First-principles data

P, 2D sheet
functional: r2SCAN
calculated band gap: 0.9 eV

Ni<sub>2</sub>AuSn (space group #63), (001) plane strained biaxially by +2.4%, remaining dimensions unchanged
functional: PET-MAD-S 1.6 (machine-learned potential)
energy relative to the unstrained cell: 15.22 meV/atom
mean in-plane stress, positive in tension: 6.592 GPa